DFT results

MgNi4P2 (magnesium nickel phosphide) (space group R-3m), (11-20)-oriented surface, thickness t = 9.4 Å | SOGGA (remark: doubtful: it includes the strain energy of another functional's geometry) | surface energy: 1.74 J/m²
Ti2Se3 (titanium selenide) (space group P2_1/m), (010)-oriented surface, thickness t = 5.3 Å | r²SCAN | surface energy: 0.70 J/m²
intermetallic Ba2Zn (space group I4/mcm), (101)-oriented surface, thickness t = 8.2 Å | r²SCAN | surface energy: 0.41 J/m²
intermetallic WCoPt2 (space group I4/mmm), (100)-oriented surface, thickness t = 7.5 Å | HSE03 (remark: doubtful: it includes the strain energy of another functional's geometry) | surface energy: 2.24 J/m²
RbO2 (space group C2/c), (010) surface, 4.5 Å film | LDA (remark: doubtful: it includes the strain energy of another functional's geometry) | surface energy: 0.35 J/m²
MnCo4Ni4 (space group I4/mmm), (100) surface, 14.8 Å film | MEAM (force field) | surface energy: 1.94 J/m²
Cr4SnS8 (space group F-43m), (110) surface, 10.6 Å film | TM (remark: doubtful: it includes the strain energy of another functional's geometry) | surface energy: -0.07 J/m²
Co3Zn (space group P4/mmm), (110) surface, 5.3 Å film | LDA (remark: doubtful: it includes the strain energy of another functional's geometry) | surface energy: 2.67 J/m²
intermetallic BaMg3 (space group P6_3/mmc), (0001)-oriented surface, thickness t = 5.4 Å | SevenNet-0 (machine-learned potential) | surface energy: 0.31 J/m²
CuAuO2 (copper gold oxide) (space group P6_3/mmc), (10-10)-oriented surface, thickness t = 10.3 Å | HSE06 (remark: doubtful: it includes the strain energy of another functional's geometry) | surface energy: 0.47 J/m²
RhNiCuGa (space group F-43m), (110) surface, 6.1 Å film | HSE06 (remark: doubtful: it includes the strain energy of another functional's geometry) | surface energy: 1.82 J/m²
Pb5SnS6 (lead tin sulfide) (space group C2/m), (010)-oriented surface, thickness t = 18.7 Å | LDA (remark: doubtful: it includes the strain energy of another functional's geometry) | surface energy: 0.56 J/m²
intermetallic Sc2RuAl3 (space group P6_3/mmc), (10-10)-oriented surface, thickness t = 9.1 Å | MACE-MPA-0 (machine-learned potential) | surface energy: 1.40 J/m²
Cd4HgTe5 (cadmium mercury telluride) (space group Cm), (010)-oriented surface, thickness t = 9.2 Å | PBEsol | surface energy: 0.24 J/m²
Zr2AlC (space group R-3m), (11-20) surface, 8.2 Å film | r²SCAN+SOC (remark: doubtful: it includes the strain energy of another functional's geometry) | surface energy: 2.22 J/m²
TiPdGe (titanium palladium germanide) (space group P6_3mc), (11-20)-oriented surface, thickness t = 8.4 Å | r²SCAN | surface energy: 1.80 J/m²
intermetallic AgAuCuSn (space group P2_1/m), (100)-oriented surface, thickness t = 10.2 Å | r²SCAN | surface energy: 0.62 J/m²
CdAs2 (cadmium arsenide) (space group P4_12_12), (001)-oriented surface, thickness t = 15.4 Å | HISS (remark: doubtful: it includes the strain energy of another functional's geometry) | surface energy: 0.36 J/m²
CsTlZn2Sb2 (cesium thallium zinc antimonide) (space group P-3m1), (11-20)-oriented surface, thickness t = 6.8 Å | r²SCAN+SOC (remark: doubtful: it includes the strain energy of another functional's geometry) | surface energy: 0.37 J/m²
intermetallic Y5PtZn4 (space group P4/mmm), (110)-oriented surface, thickness t = 5.0 Å | r²SCAN | surface energy: 1.20 J/m²
AuCu2Zn (space group I-4m2), (100) surface, 3.8 Å film | PBEsol | surface energy: 1.50 J/m²
intermetallic MgYAuAg (space group F-43m), (110)-oriented surface, thickness t = 7.3 Å | r²SCAN | surface energy: 1.01 J/m²
PtAl4Si (platinum aluminum silicide) (space group R-3m), (10-10)-oriented surface, thickness t = 4.9 Å | N12 (remark: doubtful: it includes the strain energy of another functional's geometry) | surface energy: 1.39 J/m²
Rb2AgNbS4 (rubidium silver niobium sulfide) (space group Fddd), (100)-oriented surface, thickness t = 7.3 Å | r²SCAN+SOC (remark: doubtful: it includes the strain energy of another functional's geometry) | surface energy: 1.01 J/m²